{"compound": "a-HfO2 slab with 6.7 surface OH per nm²", "system": "reaction O-[C4H12NSi]* + MoCl5 → O-MoCl4* + [C4H12NSi]Cl at a full inhibitor layer of bis(dimethylamino)dimethylsilane (bound by SiMe2(NMe2)2 + H* → SiC4H12N* + C2H7N; 1.7 per nm²), less one molecule per cell,, cell footprint 1.19 nm², gas pressure set to 10 Pa", "method": "transition-state theory on HSE06-D3(BJ)//r²SCAN+rVV10", "remark": "not checked against measurements; its electronic state is in doubt; one patch of a glass that a learned potential made; with estimated vibrations", "log10 of the surface reaction rate constant relative to the adsorbed state, k in s⁻¹, T = 400 °C": 6.7}